ReCrLa2N6 in Fm-3m, No. 225
functional: r2SCAN meta-GGA
average volume per atom: 11.7 Å³/atom